Simulation summary

At the r²SCAN+D3(BJ) level, Br substituting for Te (site 4 of 4) in HgZn3Te4 (R3m) (1 in 16) (remark: doubtful: it includes the strain energy of another functional's geometry) shows a substitution energy of 0.79 eV.
According to MS-PBEl, a film with its surfaces parallel to the (10-10) planes of V2W (about 11 Å thick ({211} on the underlying cubic axes), with Nb for the outermost V) has a density of states within about 0.2 eV of the Fermi energy of 1.132 states/eV per atom.
According to PBEsol+DMFT, a neutral Al-on-Co antisite (Al_Co) (next to 12 Co) in cubic Co7Al (No. 225) (32-atom cell) has a largest local d moment surviving at long times in the paramagnet of 0.702 μB and a maximum instantaneous local moment of a d shell of 1.616 μB.
At the DFT (PBEsol) level, O substituting for F (O_F) (1-fold site) in monoclinic CsSbF4 (No. 5) (1 in 16) shows a substitution energy of 2.47 eV.
At the r²SCAN+SOC level, a neutral In vacancy (V_In) in monoclinic Sr2InAs2 (No. 9) (30-atom cell) shows a density of states within about 0.4 eV of the Fermi energy of 0.169 states/eV per atom.
According to DFT (PBEsol), a neutral Se vacancy (V_Se) in tetragonal BaAg2InSe4 (No. 121) (32-atom cell) has a density of states within about 0.4 eV of the Fermi energy of 0.200 states/eV per atom.
At the r²SCAN+rVV10 level, Sb substituting for Te (site 2 of 2) in Cd4STe3 (Pmm2) (1 in 12) (remark: doubtful) shows a substitution energy of 1.76 eV.
According to G0W0+BSE, Cd2BiSbO6 (R3) has a binding energy of the lowest Q = 0 exciton of 0.508 eV, an EX (lowest bright state) of 3.053 eV and a BSE refractive index at 589 nm of 2.482.
At the r2SCAN meta-GGA level, a neutral Mn-on-Fe antisite (Mn_Fe) in hexagonal Mn3Fe3Ge2 (No. 187) (24-atom cell) shows a density of states within about 0.4 eV of the Fermi energy of 0.711 states/eV per atom, a spin polarization P close to the Fermi level of -32.44 %, a M_tot per cell of 53.97 μB and a max. atomic spin moment ms of 3.506 μB.
At the r²SCAN+D3(BJ) level, monoclinic Mo4Se5Te3 (No. 8) shows a formation energy per atom of -0.56 eV/atom.
At the DFT (PBEsol) level, the rhombohedral CoPd3 (11-20) surface (No. 166) (8.1 Å film) shows an E_surf of 2.03 J m⁻².
According to r²SCAN+D4, the hexagonal LaBr3 (0001) surface (6.7 Å film) has a conduction band minimum below the vacuum level of 3.60 eV.
According to SevenNet-l3i5 (machine-learned potential), tetragonal Ir2Co (No. 139) has a cell volume per atom of 13.3 A^3/atom.
At the MACE-MPA-0 (machine-learned potential) level, Ca2CuFeO3Se (P4/nmm) shows a cell volume per atom of 14.7 A^3/atom.
According to HSE06 hybrid DFT, the (110) surface of YScGe2 (Pmc21) (9.4 Å film) has a density of states within about 0.2 eV of the Fermi energy of 0.304 states/eV per atom.
According to DFT-LDA, B substituting for C (B_C) (site 6 of 6) in monoclinic GeSiC3 (No. 8) (1 in 18) has a density of states within about 0.4 eV of the Fermi energy of 0.078 states/eV per atom.
According to DFT (PBEsol), triclinic Pt3Au2Cu2 (No. 2) has a density of states within about 0.4 eV of the Fermi energy of 0.683 states/eV per atom.
According to r2SCAN meta-GGA, the mu-Ta7Fe6 (10-11) surface (4.2 Å film) has a theoretical energy gap of 0.00 eV.
According to DFT (PBEsol), a film with its surfaces parallel to the (11-20) planes of RbTeF6 (about 8 Å thick (on the ordered crystal's own axes)) (remark: doubtful: the average over energy may be far from the value at the Fermi level itself, and can even change the other way) has a density of states within about 0.2 eV of the Fermi energy of 0.636 states/eV per atom.
According to r2SCAN meta-GGA, tetragonal Lu5ScRu4Al2 (No. 139) has a density of states within about 0.4 eV of the Fermi energy of 0.492 states/eV per atom and an E_mix (ref. Sc3Ru2Al and Lu3Ru2Al, both P4/mmm) of 13.50 meV per atom.
According to DFT (PBEsol), triclinic Ba2SiGeTe6 (No. 1) has a cell volume per atom of 35.3 A^3/atom.
At the r2SCAN meta-GGA level, P substituting for N (P_N) (site 3 of 4) in monoclinic ScInAl6N8 (No. 12) (6.25% P) shows a lattice constant a of 19.90 Å, a b-axis lattice constant of 3.003 Å, a cell length c of 5.167 Å, a mean distance between the dopant and its 6 nearest neighbours of 2.301 Å and a relative variation of the volume per atom of 4.930 %.
According to SevenNet-l3i5 (machine-learned potential), the CsCl-type HfRu (110) surface (4.5 Å film) has an E_surf of 1.78 J m⁻².
According to HSE06 hybrid DFT, the monoclinic Sc3GeTe2 (010) surface (No. 15) (12.0 Å film) has a vacuum work function of 3.48 eV.